Relaxed structures from a DFT study of these cases:
- tetrakis(dimethylamido)hafnium adsorbed on a full inhibitor layer of benzenethiol (bound by PhSH → C6H5S* + ½ H2; 1.9 per nm²) on bare Ru(0001)
- the reaction Hf(NMe2)4 → C8H23HfN4* + H* (by C-H scission; Hf(NMe2)4 = tetrakis(dimethylamido)hafnium) at a full inhibitor layer of benzenethiol (bound by PhSH → C6H5S* + ½ H2; 1.9 per nm²) on bare Ru(0001)
- the reaction [C6H5S]* + Hf(NMe2)4 → NMe2* + [C6H5S]Hf(NMe2)3* (Hf(NMe2)4 = tetrakis(dimethylamido)hafnium) at a full inhibitor layer of benzenethiol (bound by PhSH → C6H5S* + ½ H2; 1.9 per nm²) on bare Ru(0001)
- the reaction Hf(NMe2)4 → Hf(NMe2)3* + NMe2* (Hf(NMe2)4 = tetrakis(dimethylamido)hafnium) at a full inhibitor layer of benzenethiol (bound by PhSH → C6H5S* + ½ H2; 1.9 per nm²) on bare Ru(0001)
- tetrakis(dimethylamido)hafnium adsorbed on a full inhibitor layer of benzenethiol (bound by PhSH → C6H5S* + ½ H2; 1.9 per nm²), less one molecule per cell, on bare Ru(0001)
- the reaction Hf(NMe2)4 → C8H23HfN4* + H* (by C-H scission; Hf(NMe2)4 = tetrakis(dimethylamido)hafnium) at a full inhibitor layer of benzenethiol (bound by PhSH → C6H5S* + ½ H2; 1.9 per nm²), less one molecule per cell, on bare Ru(0001)

They can include metastable forms and reference structures, such as a clean host or a free molecule. Learned potentials proposed many of the starting structures, and made any amorphous part.

A slab (C26H39HfN4Ru100S3), relaxed in r2SCAN+rVV10 with the first 50 atoms held:
173
Lattice="13.485 0 0 -6.7425 11.6784 0 0 0 30" pbc="T T F"
Ru 0 1.557 6
Ru 2.697 1.557 6
Ru 5.394 1.557 6
Ru 8.091 1.557 6
Ru 10.788 1.557 6
Ru -1.349 3.893 6
Ru 1.348 3.893 6
Ru 4.045 3.893 6
Ru 6.742 3.893 6
Ru 9.439 3.893 6
Ru -2.697 6.229 6
Ru 0 6.229 6
Ru 2.697 6.229 6
Ru 5.394 6.229 6
Ru 8.091 6.229 6
Ru -4.046 8.564 6
Ru -1.349 8.564 6
Ru 1.348 8.564 6
Ru 4.045 8.564 6
Ru 6.742 8.564 6
Ru -5.394 10.9 6
Ru -2.697 10.9 6
Ru 0 10.9 6
Ru 2.697 10.9 6
Ru 5.394 10.9 6
Ru 1.348 0.779 8.126
Ru 4.045 0.779 8.126
Ru 6.742 0.779 8.126
Ru 9.439 0.779 8.126
Ru 12.136 0.779 8.126
Ru 0 3.114 8.126
Ru 2.697 3.114 8.126
Ru 5.394 3.114 8.126
Ru 8.091 3.114 8.126
Ru 10.788 3.114 8.126
Ru -1.349 5.45 8.126
Ru 1.348 5.45 8.126
Ru 4.045 5.45 8.126
Ru 6.742 5.45 8.126
Ru 9.439 5.45 8.126
Ru -2.697 7.786 8.126
Ru 0 7.786 8.126
Ru 2.697 7.786 8.126
Ru 5.394 7.786 8.126
Ru 8.091 7.786 8.126
Ru -4.046 10.121 8.126
Ru -1.349 10.121 8.126
Ru 1.348 10.121 8.126
Ru 4.045 10.121 8.126
Ru 6.742 10.121 8.126
Ru 2.698 1.556 10.226
Ru 1.349 3.895 10.248
Ru 6.749 3.888 10.233
Ru 9.445 3.886 10.227
Ru -2.704 6.233 10.244
Ru 0.01 6.247 10.237
Ru 2.691 6.232 10.243
Ru 8.081 6.224 10.24
Ru -1.354 8.57 10.249
Ru 1.346 8.566 10.218
Ru 4.05 8.575 10.242
Ru 6.74 8.559 10.24
Ru -5.386 10.886 10.242
Ru -2.699 10.902 10.237
Ru 2.694 10.896 10.241
Ru 8.096 1.546 10.253
Ru -0.008 1.569 10.267
Ru 5.397 1.563 10.256
Ru 10.787 1.552 10.257
Ru -1.349 3.868 10.253
Ru 4.058 3.898 10.251
Ru 5.398 6.223 10.262
Ru -4.044 8.565 10.267
Ru -0.012 10.899 10.256
Ru 5.388 10.905 10.268
Ru -1.344 5.47 12.236
Ru 1.38 0.833 12.322
Ru 6.742 0.775 12.261
Ru 9.472 0.755 12.275
Ru 2.739 3.111 12.255
Ru 5.397 3.139 12.275
Ru 10.803 3.078 12.287
Ru 1.303 5.415 12.311
Ru 9.482 5.38 12.333
Ru 4.038 5.474 12.333
Ru -2.716 7.748 12.347
Ru -0.023 7.799 12.271
Ru 2.622 7.776 12.334
Ru 5.426 7.751 12.301
Ru 8.121 7.81 12.31
Ru -1.382 10.104 12.271
Ru 6.697 10.124 12.303
Ru 4.114 0.836 12.411
Ru 12.175 0.783 12.372
Ru 8.123 3.01 12.391
Ru 0.034 3.191 12.37
Ru 6.72 5.421 12.403
Ru -4.018 10.103 12.42
Ru 4.031 10.144 12.425
Ru 1.25 10.156 12.397
N 0.642 4.537 14.134
H -1.262 5.559 14.27
S 4.36 6.761 14.324
S -4.062 7.386 14.316
S 6.354 11.4 14.314
C 1.965 1.272 14.43
C 9.595 4.539 14.431
C 8.801 5.718 14.376
C 1.802 8.035 14.389
C 3.225 8.155 14.401
C 1.013 9.269 14.424
C -5.374 11.671 14.378
C 4.234 0.192 14.495
C 3.425 1.371 14.471
C 7.492 3.156 14.472
C 8.92 3.241 14.457
C 6.704 4.376 14.47
C 7.351 5.64 14.464
C 3.887 9.45 14.494
C -4.568 10.47 14.487
C -3.152 10.567 14.503
C 1.653 10.552 14.488
C 3.105 10.635 14.512
H 2.601 3.914 14.626
H 1.342 7.124 14.748
H 1.356 2.098 14.754
H 9.492 2.399 14.835
H 10.601 4.583 14.816
H -0.004 9.187 14.797
H 5.235 0.259 14.91
H 3.859 2.283 14.865
H 7.029 2.256 14.866
H 5.691 4.323 14.856
C -0.459 5.111 14.891
H 6.843 6.507 14.866
H 4.883 9.47 14.919
H -5.045 9.587 14.888
H -2.591 9.724 14.897
H 1.097 11.386 14.906
H 3.558 11.536 14.915
C 1.703 4.307 15.108
H -0.928 4.353 15.535
H -0.124 5.941 15.534
H 1.988 5.26 15.583
H 1.382 3.633 15.918
H 6.894 9.456 16.369
H 7.098 7.707 16.495
H 5.291 3.233 16.737
H 3.722 4.039 16.851
Hf 4.376 6.841 16.873
C 6.761 8.596 17.039
H 2.224 8.829 16.985
H 0.762 7.85 17.105
C 4.694 3.926 17.346
H 7.329 4.471 17.332
H 4.97 10.544 17.434
N 5.36 5.207 17.496
N 5.373 8.476 17.454
C 1.725 8.065 17.59
N 2.538 6.868 17.712
H 7.429 8.727 17.901
C 6.702 5.055 18.021
H 0.92 5.539 17.995
C 4.914 9.681 18.113
H 7.171 6.028 18.167
H 4.517 3.444 18.318
C 1.856 5.849 18.482
H 3.883 9.572 18.451
H 2.483 4.965 18.605
H 1.511 8.502 18.576
H 6.69 4.536 18.988
H 5.534 9.908 18.991
H 1.597 6.218 19.484

A slab (C20H34HfN4Ru100S2), relaxed in r2SCAN+rVV10 with the first 50 atoms held:
161
Lattice="13.485 0 0 -6.7425 11.6784 0 0 0 27.5" pbc="T T F"
Ru 0 1.557 6
Ru 2.697 1.557 6
Ru 5.394 1.557 6
Ru 8.091 1.557 6
Ru 10.788 1.557 6
Ru -1.349 3.893 6
Ru 1.348 3.893 6
Ru 4.045 3.893 6
Ru 6.742 3.893 6
Ru 9.439 3.893 6
Ru -2.697 6.229 6
Ru 0 6.229 6
Ru 2.697 6.229 6
Ru 5.394 6.229 6
Ru 8.091 6.229 6
Ru -4.046 8.564 6
Ru -1.349 8.564 6
Ru 1.348 8.564 6
Ru 4.045 8.564 6
Ru 6.742 8.564 6
Ru -5.394 10.9 6
Ru -2.697 10.9 6
Ru 0 10.9 6
Ru 2.697 10.9 6
Ru 5.394 10.9 6
Ru 1.348 0.779 8.126
Ru 4.045 0.779 8.126
Ru 6.742 0.779 8.126
Ru 9.439 0.779 8.126
Ru 12.136 0.779 8.126
Ru 0 3.114 8.126
Ru 2.697 3.114 8.126
Ru 5.394 3.114 8.126
Ru 8.091 3.114 8.126
Ru 10.788 3.114 8.126
Ru -1.349 5.45 8.126
Ru 1.348 5.45 8.126
Ru 4.045 5.45 8.126
Ru 6.742 5.45 8.126
Ru 9.439 5.45 8.126
Ru -2.697 7.786 8.126
Ru 0 7.786 8.126
Ru 2.697 7.786 8.126
Ru 5.394 7.786 8.126
Ru 8.091 7.786 8.126
Ru -4.046 10.121 8.126
Ru -1.349 10.121 8.126
Ru 1.348 10.121 8.126
Ru 4.045 10.121 8.126
Ru 6.742 10.121 8.126
Ru -0.033 1.576 10.22
Ru 2.709 1.562 10.23
Ru 5.403 1.571 10.244
Ru 4.038 3.879 10.246
Ru -2.699 6.217 10.243
Ru 2.688 6.209 10.226
Ru 5.39 6.226 10.245
Ru 8.098 6.211 10.245
Ru -4.05 8.576 10.247
Ru 1.336 8.575 10.219
Ru 4.059 8.576 10.226
Ru 6.746 8.552 10.231
Ru -5.386 10.882 10.221
Ru -0.008 10.903 10.249
Ru 8.109 1.567 10.253
Ru 10.77 1.578 10.281
Ru -1.378 3.899 10.288
Ru 1.358 3.888 10.259
Ru 6.766 3.905 10.263
Ru 9.448 3.899 10.308
Ru 0 6.235 10.266
Ru -1.344 8.574 10.259
Ru -2.697 10.897 10.251
Ru 2.693 10.905 10.267
Ru 5.392 10.904 10.254
Ru 1.311 0.798 12.247
Ru 6.767 0.779 12.274
Ru 9.443 0.79 12.296
Ru -0.005 3.139 12.277
Ru 5.402 3.125 12.258
Ru 1.336 5.408 12.307
Ru -1.347 5.457 12.285
Ru 4.089 5.454 12.328
Ru 6.76 5.452 12.266
Ru 5.4 7.722 12.319
Ru -2.685 7.817 12.278
Ru -0.006 7.767 12.344
Ru 2.72 7.768 12.265
Ru 8.073 7.814 12.264
Ru -1.356 10.132 12.286
Ru 4.026 10.134 12.303
Ru 6.7 10.115 12.287
Ru 12.128 0.711 12.357
Ru 4.103 0.787 12.374
Ru 2.708 3.09 12.365
Ru 1.339 10.149 12.376
Ru -4.044 10.163 12.354
Ru 8.009 3.091 12.452
Ru 10.865 3.095 12.493
Ru 9.428 5.585 12.463
C 1.263 0.288 14.332
S 4.447 6.75 14.304
C 1.634 7.015 14.315
H -2.901 7.967 14.342
H 8.16 8.05 14.326
C 2.932 9.119 14.332
S 6.355 11.253 14.293
H 6.671 0.968 14.394
C 1.415 1.704 14.356
C 2.904 7.682 14.357
C -4.333 11.049 14.396
C 3.701 0.029 14.504
C 3.846 1.441 14.51
C 2.708 2.355 14.453
H 5.494 3.62 14.535
H 1.624 5.94 14.546
C 0.397 7.754 14.469
C 0.462 9.193 14.497
C 1.714 9.879 14.506
H 0.525 2.294 14.564
N 7.537 2.92 14.631
H -0.954 4.828 14.641
N 9.315 6.26 14.61
H 3.882 9.604 14.588
H 7.215 6.588 14.746
N 11.183 3.191 14.772
Hf 9.288 4.12 14.816
H -2.087 6.442 14.831
H 8.362 1.026 14.933
H 4.766 1.827 14.919
C 8.161 7.092 14.921
H -0.412 9.726 14.861
H -2.212 11.114 14.877
C 7.404 1.535 15.028
C -2.988 7.027 14.963
H -0.407 7.277 15.013
H -4.474 10.143 14.987
H 1.786 10.839 14.998
H 2.77 3.258 15.059
C 6.419 3.718 15.134
H 6.656 4.785 15.1
H 10.393 1.273 15.201
C -1.28 4.068 15.361
H 12.092 1.447 15.564
C 11.136 1.973 15.592
H -0.386 3.503 15.645
H -3.034 7.404 15.996
H 8.189 7.437 15.965
H 7.032 1.44 16.058
H 6.195 3.456 16.176
H -1.652 4.553 16.277
H 10.914 2.22 16.637
N 9.093 4.256 16.907
H 8.699 2.188 17.126
H 9.5 6.294 17.252
C 8.734 3.106 17.713
C 9.212 5.395 17.79
H 7.749 3.233 18.195
H 8.263 5.61 18.311
H 9.459 2.939 18.526
H 9.967 5.224 18.575

A slab (C20H34HfN4Ru100S2), relaxed in r2SCAN+rVV10 with the first 50 atoms held:
161
Lattice="13.485 0 0 -6.7425 11.6784 0 0 0 27.5" pbc="T T F"
Ru 0 1.557 6
Ru 2.697 1.557 6
Ru 5.394 1.557 6
Ru 8.091 1.557 6
Ru 10.788 1.557 6
Ru -1.349 3.893 6
Ru 1.348 3.893 6
Ru 4.045 3.893 6
Ru 6.742 3.893 6
Ru 9.439 3.893 6
Ru -2.697 6.229 6
Ru 0 6.229 6
Ru 2.697 6.229 6
Ru 5.394 6.229 6
Ru 8.091 6.229 6
Ru -4.046 8.564 6
Ru -1.349 8.564 6
Ru 1.348 8.564 6
Ru 4.045 8.564 6
Ru 6.742 8.564 6
Ru -5.394 10.9 6
Ru -2.697 10.9 6
Ru 0 10.9 6
Ru 2.697 10.9 6
Ru 5.394 10.9 6
Ru 1.348 0.779 8.126
Ru 4.045 0.779 8.126
Ru 6.742 0.779 8.126
Ru 9.439 0.779 8.126
Ru 12.136 0.779 8.126
Ru 0 3.114 8.126
Ru 2.697 3.114 8.126
Ru 5.394 3.114 8.126
Ru 8.091 3.114 8.126
Ru 10.788 3.114 8.126
Ru -1.349 5.45 8.126
Ru 1.348 5.45 8.126
Ru 4.045 5.45 8.126
Ru 6.742 5.45 8.126
Ru 9.439 5.45 8.126
Ru -2.697 7.786 8.126
Ru 0 7.786 8.126
Ru 2.697 7.786 8.126
Ru 5.394 7.786 8.126
Ru 8.091 7.786 8.126
Ru -4.046 10.121 8.126
Ru -1.349 10.121 8.126
Ru 1.348 10.121 8.126
Ru 4.045 10.121 8.126
Ru 6.742 10.121 8.126
Ru -0.016 1.567 10.235
Ru 2.691 1.553 10.232
Ru 4.038 3.882 10.246
Ru -2.695 6.21 10.248
Ru 2.691 6.213 10.226
Ru 5.389 6.222 10.243
Ru 8.096 6.209 10.249
Ru 1.336 8.575 10.219
Ru 4.059 8.576 10.222
Ru 6.753 8.551 10.222
Ru -5.385 10.887 10.229
Ru 5.395 1.558 10.255
Ru 8.103 1.567 10.252
Ru 10.772 1.576 10.279
Ru -1.374 3.893 10.274
Ru 1.36 3.893 10.261
Ru 6.761 3.901 10.254
Ru 9.447 3.894 10.301
Ru 0.003 6.233 10.259
Ru -4.051 8.569 10.253
Ru -1.347 8.578 10.258
Ru -2.694 10.91 10.255
Ru -0.008 10.897 10.257
Ru 2.693 10.904 10.265
Ru 5.394 10.905 10.25
Ru 1.335 0.826 12.323
Ru 6.767 0.775 12.268
Ru 9.437 0.787 12.291
Ru 0.009 3.144 12.27
Ru 2.698 3.14 12.293
Ru 5.397 3.131 12.265
Ru -1.346 5.448 12.284
Ru 1.343 5.399 12.301
Ru 6.757 5.449 12.268
Ru 4.085 5.455 12.338
Ru 5.415 7.72 12.315
Ru -2.68 7.786 12.27
Ru -0.008 7.768 12.337
Ru 2.72 7.773 12.258
Ru 8.069 7.796 12.253
Ru -1.356 10.14 12.288
Ru 4.026 10.135 12.301
Ru 6.69 10.105 12.274
Ru 12.15 0.726 12.356
Ru 4.082 0.823 12.412
Ru 9.427 5.568 12.441
Ru -4.008 10.078 12.429
Ru 1.334 10.152 12.391
Ru 8.015 3.083 12.463
Ru 10.865 3.077 12.486
S 4.438 6.757 14.298
C 1.618 7.066 14.317
H -3.091 7.965 14.34
C 2.968 9.139 14.34
S 6.219 11.189 14.293
C 1.735 1.217 14.434
H 5.443 2.824 14.358
C 2.903 7.704 14.353
C -5.518 11.572 14.351
C 4.066 0.295 14.521
H 7.027 0.806 14.508
C 3.18 1.412 14.461
H 1.584 5.992 14.544
H 7.749 7.649 14.526
C 0.397 7.833 14.463
C 0.503 9.274 14.507
C 1.769 9.922 14.526
C -4.633 10.419 14.48
C -3.227 10.627 14.514
N 9.301 6.162 14.601
H 3.928 9.596 14.604
N 7.543 2.868 14.654
N 11.196 3.112 14.743
H -1.191 4.93 14.73
H 1.108 2.016 14.807
H 3.525 2.37 14.839
H -0.2 3.491 14.767
Hf 9.304 4.055 14.813
H 8.702 1.147 14.937
H 6.093 4.407 14.856
H 7.209 6.03 14.912
H -2.143 6.564 14.905
H -5.055 9.53 14.931
H -2.609 9.846 14.944
H -0.353 9.83 14.879
H 5.037 0.43 14.983
C 6.21 3.334 14.993
C -3.109 7.052 14.989
H -0.419 7.375 15.008
H 1.867 10.891 14.99
H 10.657 1.089 15.092
C 7.68 1.492 15.095
C 8.037 6.725 15.07
C -1.142 3.918 15.15
C 11.22 1.891 15.568
H 12.241 1.524 15.68
H 5.94 3.075 16.026
H -3.244 7.425 16.015
H 8.096 6.963 16.141
H 7.413 1.372 16.155
H -1.063 3.981 16.245
H 10.812 2.099 16.567
N 9.15 4.164 16.901
H -2.63 5.417 16.944
H 7.465 2.997 17.376
C 10.138 4.945 17.619
C 8.249 3.573 17.862
H 9.673 5.748 18.215
H 10.718 4.325 18.322
H 7.757 4.341 18.482
H 8.776 2.899 18.559

A slab (C20H34HfN4Ru100S2), relaxed in r2SCAN+rVV10 with the first 50 atoms held:
161
Lattice="13.485 0 0 -6.7425 11.6784 0 0 0 27.5" pbc="T T F"
Ru 0 1.557 6
Ru 2.697 1.557 6
Ru 5.394 1.557 6
Ru 8.091 1.557 6
Ru 10.788 1.557 6
Ru -1.349 3.893 6
Ru 1.348 3.893 6
Ru 4.045 3.893 6
Ru 6.742 3.893 6
Ru 9.439 3.893 6
Ru -2.697 6.229 6
Ru 0 6.229 6
Ru 2.697 6.229 6
Ru 5.394 6.229 6
Ru 8.091 6.229 6
Ru -4.046 8.564 6
Ru -1.349 8.564 6
Ru 1.348 8.564 6
Ru 4.045 8.564 6
Ru 6.742 8.564 6
Ru -5.394 10.9 6
Ru -2.697 10.9 6
Ru 0 10.9 6
Ru 2.697 10.9 6
Ru 5.394 10.9 6
Ru 1.348 0.779 8.126
Ru 4.045 0.779 8.126
Ru 6.742 0.779 8.126
Ru 9.439 0.779 8.126
Ru 12.136 0.779 8.126
Ru 0 3.114 8.126
Ru 2.697 3.114 8.126
Ru 5.394 3.114 8.126
Ru 8.091 3.114 8.126
Ru 10.788 3.114 8.126
Ru -1.349 5.45 8.126
Ru 1.348 5.45 8.126
Ru 4.045 5.45 8.126
Ru 6.742 5.45 8.126
Ru 9.439 5.45 8.126
Ru -2.697 7.786 8.126
Ru 0 7.786 8.126
Ru 2.697 7.786 8.126
Ru 5.394 7.786 8.126
Ru 8.091 7.786 8.126
Ru -4.046 10.121 8.126
Ru -1.349 10.121 8.126
Ru 1.348 10.121 8.126
Ru 4.045 10.121 8.126
Ru 6.742 10.121 8.126
Ru -0.03 1.58 10.221
Ru 2.712 1.563 10.223
Ru 5.403 1.569 10.242
Ru 4.04 3.88 10.246
Ru -2.705 6.236 10.237
Ru 2.688 6.208 10.23
Ru 5.388 6.226 10.247
Ru 8.09 6.214 10.238
Ru -4.049 8.576 10.234
Ru -1.347 8.57 10.242
Ru 1.342 8.573 10.22
Ru 4.061 8.576 10.223
Ru 6.748 8.553 10.226
Ru -5.387 10.884 10.222
Ru -2.696 10.897 10.245
Ru -0.003 10.904 10.246
Ru 8.106 1.564 10.255
Ru 10.772 1.572 10.273
Ru -1.373 3.899 10.304
Ru 1.355 3.887 10.261
Ru 6.759 3.898 10.254
Ru 9.448 3.888 10.304
Ru 0.001 6.232 10.268
Ru 2.695 10.904 10.262
Ru 5.393 10.899 10.252
Ru 1.318 0.797 12.238
Ru 12.137 0.706 12.343
Ru 6.766 0.772 12.274
Ru 9.436 0.779 12.292
Ru 0.003 3.137 12.286
Ru 5.404 3.118 12.256
Ru 1.349 5.405 12.309
Ru -1.372 5.484 12.319
Ru 4.08 5.457 12.327
Ru 6.767 5.458 12.264
Ru 5.426 7.716 12.327
Ru 0.017 7.779 12.321
Ru 2.727 7.769 12.268
Ru 8.05 7.789 12.273
Ru -1.349 10.13 12.273
Ru 4.02 10.128 12.307
Ru 6.699 10.11 12.293
Ru 4.109 0.784 12.373
Ru 2.714 3.092 12.36
Ru 9.385 5.525 12.386
Ru -2.652 7.758 12.363
Ru 1.331 10.148 12.396
Ru -4.057 10.197 12.377
Ru 10.873 3.048 12.47
Ru 8.008 3.082 12.455
H -3.931 8.65 13.259
C -2.549 6.729 14.229
C 1.275 0.328 14.331
C 1.427 1.743 14.343
H -1.737 5.946 14.311
S 4.477 6.744 14.308
C 1.675 7.072 14.31
C 3.026 9.146 14.344
S 6.368 11.294 14.29
H 6.602 1.071 14.438
C 2.718 2.392 14.447
C 2.957 7.708 14.361
C 0.45 7.838 14.442
C -4.326 11.088 14.418
C 3.71 0.068 14.513
C 3.855 1.479 14.504
H 0.541 2.336 14.542
H 5.467 3.684 14.548
H 1.636 5.998 14.538
N 9.657 6.1 14.492
H 8.248 7.741 14.485
C 0.557 9.28 14.508
C 1.822 9.929 14.525
H 3.985 9.601 14.618
N 7.512 3.001 14.659
H 10.246 0.943 14.764
N 11.131 2.862 14.754
Hf 9.38 4.019 14.793
H -0.651 4.128 14.806
H 4.774 1.873 14.906
H 6.652 4.919 14.873
H -0.305 9.827 14.878
H -2.202 11.154 14.888
H 2.779 3.298 15.049
H -0.358 7.374 14.991
H -2.293 7.467 15.004
H -4.471 10.197 15.028
H 1.916 10.904 14.98
H 8.225 1.085 15.14
C 7.291 1.637 15.112
C 6.415 3.87 15.085
C 8.703 6.982 15.154
C 10.753 1.624 15.456
C -1.272 3.542 15.492
H 7.882 6.41 15.586
H 11.635 1.095 15.822
H -0.637 2.811 16.001
H -4.284 7.533 15.96
H 6.828 1.613 16.108
H 6.228 3.763 16.162
H 10.108 1.824 16.328
H -1.656 4.212 16.272
N 9.276 4.316 16.871
H -2.916 5.986 16.927
H 8.067 2.652 17.34
C 9.982 5.353 17.596
C 8.591 3.474 17.828
H 9.293 6.006 18.155
H -2.807 4.925 18.337
H 7.847 4.04 18.415
H 9.29 3.03 18.556
